DFT results

Formula, Symmetry, Case, Theory, Remark, Static permittivity
trigonal Ca1 Cd2 P2, "P3̄m1, #164", "+2% (0001) biaxial strain, out-of-plane dimension fixed", DFT (PBEsol), doubtful, 24.5
monoclinic Ga2 Li2 S6 Si1, "Cc, #9", -, r2SCAN+D3(BJ)-ATM, -, 8.2